DFT results

Task: estimate the r2SCAN result for the (100) USbSe surface (space group No. 129) (film 6.1 angstroms in thickness).
Answer: γ_surf 0.92 J/m²

Experiment gives bulk AgInSe2 (I-42d) a band gap of 1.18 eV.
Task: estimate the LDA result for a (112̄0)-oriented surface of AgInSe₂ (silver indium selenide) (space group No. 156) (film 6.4 angstroms in thickness).
Answer: calculated minimum direct energy gap 0.937 eV

Task: estimate the PBEsol result for an In atom occupying a Hg lattice site in Cu₂HgI₄ (copper mercury iodide) (space group No. 111) (1 in every 4 substituted) (remark: doubtful).
Answer: net spin magnetic moment per cell 0.481 Bohr magnetons and maximum local spin moment 0.108 Bohr magnetons

Q: What does HSE06 give for a neutral interstitial O atom in WMo₃C₂ (space group No. 3) (24-atom supercell)?
A: The density of states within about 0.4 eV of the Fermi energy is 0.451 states/eV per atom.

Task: estimate the r2SCAN result for Bi₂AsS (space group No. 166).
Answer: calculated energy band gap 0.00 eV

Q: What does PBEsol give for the (112̄0) VCoSi surface (space group No. 166) (film 5.6 angstroms in thickness)?
A: The maximum local spin moment is 1.609 Bohr magnetons.

Q: What does r2SCAN give for the (100) surface of LaSnSe (space group I4/mmm) (6.3 Å film)?
A: The γ_surf is 0.88 J/m².

Q: What does HSE12s give for Pt₂NiPdAu₂Ga₂ (space group No. 99)?
A: The density of states within about 0.4 eV of the Fermi energy is 0.226 states/eV per atom and the excess enthalpy over a mechanical mixture of P4mm PtPdAuGa and P4mm PtNiAuGa is 16.34 meV per atom.

Task: estimate the PET-OMat-S (machine-learned potential) result for Ti₆Mo₂Al₃Co (space group No. 65).
Answer: atomic volume 15.6 A^3/atom

Q: What does LDA give for a neutral Pt vacancy in Hf2V3Pt (space group R-3m) (24-atom cell)?
A: The density of states within about 0.4 eV of the Fermi energy is 1.122 states/eV per atom.

Task: estimate the r²SCAN+rVV10 result for a Ni atom occupying a Sn lattice site in cubic tin(II) telluride (1 in every 16 substituted).
Answer: calculated occupied-unoccupied gap 0.000 eV

Q: What does PBEsol give for a neutral V-on-Cu antisite in Cu3VSe4 (space group P-43m) (32-atom cell)?
A: The mean outward NN displacement Δr around the defect is 0.011 Å and the largest displacement magnitude among host-lattice atoms is 0.039 Å.

Task: estimate the HSE06 result for the (101̄0) Ba₂PtCuZn₆ surface (space group No. 166) (film 7.6 angstroms in thickness).
Answer: calculated energy band gap 0.00 eV

Q: What does r²SCAN+D3(BJ)-ATM give for Bi substituting for Zr in monoclinic ZrO2 (space group P21/c) (1 in 16)?
A: The energy of substitution is 8.87 eV.

Q: What does r2SCAN give for a Ta atom occupying an Ir lattice site in IrN₂ (iridium pernitride) (space group No. 14) (1 in every 12 substituted) (remark: doubtful)?
A: The energy of substitution is -2.14 eV.

Task: estimate the r²SCAN-L result for Nb5AsTe2 (space group P1) (middle pair).
Answer: density of states within about 0.4 eV of the Fermi energy 0.623 states/eV per atom

Task: estimate the PBEsol+DMFT result for Fe5Al4Si (space group P4/mmm).
Answer: long-time d-shell moment in the paramagnet (maximum over sites) 0.561 Bohr magnetons and max. instantaneous d moment 1.712 Bohr magnetons

Q: What does MS-B86bl give for a Sb atom occupying an As lattice site (site 4 of 4) in Al₂PAs (space group No. 1) (1 in every 8 substituted) (remark: doubtful: it includes the strain energy of another functional's geometry)?
A: The energy of substitution is 1.17 eV.

Task: estimate the r2SCAN result for Ga₂MnWO₈ (space group No. 65).
Answer: maximum local spin moment 2.602 Bohr magnetons

Task: estimate the PBEsol result for a neutral Ta vacancy defect (site 4 of 5) in Zr₃Ta₅C₈ (space group No. 8) (relative to the pure elements, supercell of 48 atoms).
Answer: E_form 6.26 eV

Task: estimate the r2SCAN result for Si substituting for Sn in IrSn (space group P-3m1) (1 in 18).
Answer: a-axis lattice constant 3.948 Å, c 5.650 Å, average nearest-neighbor distance at the 6-coordinate dopant site 2.426 Å and atomic volume change ΔΩ/Ω_0 -1.784 %

Q: What does r2SCAN give for a neutral vanadium-on-Hf antisite (next to 12 Fe and 4 Hf) in Hf₃VFe₈ (space group No. 160) (36-atom supercell) (remark: doubtful)?
A: The mean outward NN displacement Δr around the defect is -0.018 Å and the largest displacement magnitude among host-lattice atoms is 0.053 Å.

Q: What does HSE06 give for the (110) Ta₄Ru surface (space group No. 87) (film 10.2 angstroms in thickness)?
A: The calculated energy band gap is 0.00 eV.

Q: What does rVV10 give for Sn₂InSbTe₅ (space group No. 36)?
A: The harmonic mean of the directional hole effective masses is 0.325 m_e.

Q: What does PBEsol give for a La atom occupying a Ba lattice site (site 2 of 2) in Ba₂NiP (space group No. 160) (1 in every 14 substituted)?
A: The density of states within about 0.4 eV of the Fermi energy is 0.691 states/eV per atom.

Task: estimate the r2SCAN result for a Sn atom occupying a Sb lattice site in MgPt₇Sb₂P₂ (space group No. 12) (1 in every 8 substituted).
Answer: density of states within about 0.4 eV of the Fermi energy 0.375 states/eV per atom

Task: estimate the HSE06 result for a Se atom occupying a S lattice site in Cs₃KS₂ (space group No. 115) (1 in every 8 substituted).
Answer: energy of substitution -0.19 eV

Q: What does PBEsol give for a Cs atom occupying a Ba lattice site (site 2 of 3) in Ba₅La₃S₈ (space group No. 166) (1 in every 10 substituted)?
A: The density of states within about 0.4 eV of the Fermi energy is 0.304 states/eV per atom.

Task: estimate the PBEsol+DMFT result for the (100) InMnF₃ surface (space group No. 40) (film 4.1 angstroms in thickness) (remark: not the ground state).
Answer: long-time d-shell moment in the paramagnet (maximum over sites) 4.902 Bohr magnetons and max. instantaneous d moment 4.912 Bohr magnetons

Task: estimate the r2SCAN result for the (110) AcSCl surface (space group No. 216) (film 22.1 angstroms in thickness).
Answer: electron affinity 1.60 eV

Q: What does PBEsol give for the (110) B2 GdAl surface (film 5.1 angstroms in thickness)?
A: The density of states within about 0.2 eV of the Fermi energy is 1.314 states/eV per atom, the spin polarization near E_F is -40.19 % and the maximum local spin moment is 6.864 Bohr magnetons.

Task: estimate the HSE06 result for a Ru atom occupying an In lattice site (site 1 of 7) in In₇P₄As₃ (space group No. 160) (1 in every 21 substituted).
Answer: calculated occupied-unoccupied gap 0.000 eV